At the r2SCAN level, CaRh6Si3Sb in P-6m2 shows a V/N of 15.4 Å³ per atom.
At the r2SCAN level, Mn₂Fe₃Al₃ in No. 8 (no spin) shows a V/N of 11.6 Å³ per atom.
According to r²SCAN+rVV10, TlPb₄Se₅ in No. 139 has a V/N of 28.6 Å³ per atom.
According to r²SCAN+rVV10, CuAlSnS₄ in No. 74 has a V/N of 18.8 Å³ per atom.
At the HSEsol level, Cu₂MoO₄ in No. 141 shows a V/N of 14.8 Å³ per atom.
According to r²SCAN+rVV10, Sc₂HfN₃ in No. 12 has a V/N of 11.3 Å³ per atom.
At the r²SCAN+rVV10 level, Ti₆ON₅ in No. 12 shows a V/N of 9.5 Å³ per atom.
At the optB86b-vdW level, GeAs₄Te₇ in No. 164 shows a V/N of 27.7 Å³ per atom.
At the r2SCAN level, CoPdGe₂ in No. 26 shows a V/N of 14.5 Å³ per atom.
At the r2SCAN level, Zr₅₄Cu in No. 164 (no spin) shows a V/N of 23.4 Å³ per atom.
According to r2SCAN, NaPrO₂ in No. 141 has a V/N of 15.9 Å³ per atom.
According to r2SCAN, Au₅InSi in No. 123 has a V/N of 18.1 Å³ per atom.